First-principles data

We ran WC on PbAl2HfO6 (P-3m1) (remark: doubtful: it includes the strain energy of another functional's geometry) and found that its ΔHf is -2.59 eV atom⁻¹.

We ran vdW-DF-cx on trigonal VTaNbC3 (P-3m1) (ordered P-3m1 structure with 33% unlike-atom pairs) and found that its near-Fermi-level density of states (DOS, window half-width ≈ 0.4 eV) is 0.416 states/eV per atom.

When NaAlSi (P4/nmm) (+1% biaxial strain in the (110) plane) is calculated with DFT (r2SCAN), the near-Fermi-level density of states (DOS, window half-width ≈ 0.2 eV) is 0.097 states/eV per atom, the strain energy Es is 0.953 meV per atom and the mean in-plane stress σ∥ (positive = tensile) is 0.721 GPa.

When B11 ZrAg is calculated with DFT (PBEsol), the near-Fermi-level density of states (DOS, window half-width ≈ 0.2 eV) is 0.559 states/eV per atom, the ⟨vF⟩ is 4.957 10⁵ m/s, the Hill-averaged shear modulus GH is 53.36 GPa, the Hill Young's modulus EH is 139.6 GPa, the C11 is 162.8 GPa and the C12 is 101.2 GPa.